Formula, Symmetry, Method, Result
K2Ni2TeO6, Cmcm, r2SCAN+U, ρ 4.67 g/cc; energy above the convex hull of competing phases -38 meV/atom
Tc2NiBe3, P63/mmc, r2SCAN, volume per atom 10.1 Å³/atom
Y₃Ru, Pnma, r2SCAN, ρ 5.69 g/cc; energy above the convex hull of competing phases -11 meV/atom; cohesive energy per atom 4.96 eV atom⁻¹; density of states at the Fermi energy 0.65 per eV per atom
(NH4)2NaAlF6, Fm-3m, r2SCAN, magnetic moment per atom 0.00 μB per atom
cubic perovskite CsCaCl3, Pm-3m, G0W0 from r2SCAN (with r2SCAN's spin-orbit coupling added), minimum vertical band gap from one-shot GW with spin-orbit coupling 8.69 eV; theoretical G0W0+SOC direct–fundamental gap difference 0.18 eV
SrAcAsTe, P4/nmm, r2SCAN+rVV10, E_form -1.88 eV atom⁻¹
BiHfTaS₆, R3, r2SCAN, E_form -1.11 eV atom⁻¹
IrPS, P2₁3, r2SCAN, volume per atom 15.2 Å³/atom
KSc(CO₃)₂, R3̄, r2SCAN, shear modulus G 26 GPa; Young's modulus E 67 GPa
LiBH₄ (lithium borohydride), P6₃, r2SCAN, magnetic moment per atom 0.00 μB per atom
NaCu(CN)₂, C2/m, r2SCAN, E_form -0.06 eV atom⁻¹
CO₂ (carbon dioxide), Cmce, HSE06, theoretical band gap 8.44 eV